Simulation summary

Calculations on the Ge-Li pair (Ge_Ga–Li_Ga) in GaN (charge 0, spin 1/2, about Cs symmetry, nucleus: N with 4 Ga at 1.95 Å, 2.99 Å from the atom with the most spin) with r2SCAN on HSE06 geometries (remark: in a test radical the isotropic part was over 25% off the all-electron value) yield an isotropic ¹⁴N hyperfine coupling a of 4.61 MHz and an axial ¹⁴N hyperfine coupling b (A∥ = a + 2b) of 2.89 MHz.
Calculations on the Mg-Zn pair (Mg_Al–Zn_Al) in AlN (charge -1, spin 1/2, about Cs symmetry, nucleus: N with 3 Al at 1.85 to 1.86 Å and 1 Mg at 2.07 Å, 3.15 Å from the atom with the most spin) with HSE06 hybrid DFT yield an isotropic ¹⁴N hyperfine coupling a of 3.74 MHz, an axial ¹⁴N hyperfine coupling b (A∥ = a + 2b) of 3.08 MHz, a quadrupole coupling eQVzz/h of ¹⁴N of -0.34 MHz, a field-gradient asymmetry η of 0.77, a net spin on the atom (in its Voronoi cell) of 0.056 electrons and a net s spin on the atom (in its PAW sphere) of 0.002 electrons.